Calculated properties

PBE run on Ba2F2ICl (No. 99) (remark: doubtful: it includes the strain energy of another functional's geometry) finished: energy of mixing from BaFI and BaFCl in the P4/nmm structure = 14.00 meV/atom